BP (F-43m) with 6.25% of the P atoms replaced by C (2.7×10²¹ cm⁻³), regularly spaced neutral dopants, constrained to the pristine r2SCAN cell, no SO coupling; TASK on r²SCAN geometries (remark: not checked against measurements); hole Fermi energy E_v − E_F of the undoped host at equal hole density in the rigid-band approximation 0.623 eV; rigid-band DOS at E_F of the host at the same p-type carrier concentration 7e+21 per eV per cm³